Simulation summary

LiNbCoAl (F-43m, cubic) was studied in DFT (PBEsol), where its second-order elastic constant C<sub>44</sub> equals 115.3 GPa, its median of the energy distribution of optical transitions equals 2.146 eV, its ν (Hill average) equals 0.235, its polycrystalline longitudinal sound velocity equals 6.934 km/s, its transverse sound velocity v<sub>t</sub> of the polycrystalline aggregate equals 4.080 km/s and its Debye temperature from elastic constants equals 574.4 K. Y<sub>6</sub>Ir<sub>4</sub>AgAu (I4/mmm, tetragonal) was studied in MACE-MPA-0 (machine-learned potential), where its second-order elastic constant C<sub>44</sub> equals 42.10 GPa, its ν (Hill average) equals 0.351, its polycrystalline longitudinal sound velocity equals 3.760 km/s, its transverse sound velocity v<sub>t</sub> of the polycrystalline aggregate equals 1.803 km/s and its Debye temperature from elastic constants equals 217.0 K. Within SevenNet-0 (machine-learned potential), CsPO<sub>2</sub> (P3<sub>1</sub>21, trigonal) is found to have a second-order elastic constant C<sub>44</sub> of 1.77 GPa, a ν (Hill average) of 0.373, a polycrystalline longitudinal sound velocity of 1.968 km/s, a transverse sound velocity v<sub>t</sub> of the polycrystalline aggregate of 0.884 km/s and a Debye temperature from elastic constants of 96.67 K. CoNi<sub>7</sub> (I4/mmm, tetragonal) was studied in EAM (force field), where its second-order elastic constant C<sub>44</sub> equals 121.9 GPa, its ν (Hill average) equals 0.301, its polycrystalline longitudinal sound velocity equals 5.702 km/s, its transverse sound velocity v<sub>t</sub> of the polycrystalline aggregate equals 3.044 km/s and its Debye temperature from elastic constants equals 456.2 K. Within GFN1-xTB (tight binding), In<sub>3</sub>PAs<sub>2</sub> (I-4m2, tetragonal) is found to have a second-order elastic constant C<sub>44</sub> of 21.49 GPa, a ν (Hill average) of 0.366, a Vickers hardness (empirical model) of 2.548 GPa, a polycrystalline longitudinal sound velocity of 3.887 km/s, a transverse sound velocity v<sub>t</sub> of the polycrystalline aggregate of 1.788 km/s and a Debye temperature from elastic constants of 198.6 K. Y5As (R-3m) was studied in SevenNet-l3i5 (machine-learned potential), where its second-order elastic constant C<sub>44</sub> equals 19.66 GPa, its ν (Hill average) equals 0.334, its polycrystalline longitudinal sound velocity equals 3.830 km/s, its transverse sound velocity v<sub>t</sub> of the polycrystalline aggregate equals 1.911 km/s and its Debye temperature from elastic constants equals 203.7 K. Within PET-OMat-S (machine-learned potential), Ni<sub>2</sub>FeGaN (P4/mmm, tetragonal) is found to have a second-order elastic constant C<sub>44</sub> of 58.04 GPa, a ν (Hill average) of 0.340, a polycrystalline longitudinal sound velocity of 6.129 km/s, a transverse sound velocity v<sub>t</sub> of the polycrystalline aggregate of 3.021 km/s and a Debye temperature from elastic constants of 456.3 K. Within MACE-MPA-0 (machine-learned potential), Ba3ZnTaNbO9 (P3m1) is found to have a second-order elastic constant C<sub>44</sub> of 48.03 GPa, a ν (Hill average) of 0.304, a polycrystalline longitudinal sound velocity of 5.463 km/s, a transverse sound velocity v<sub>t</sub> of the polycrystalline aggregate of 2.899 km/s and a Debye temperature from elastic constants of 397.4 K.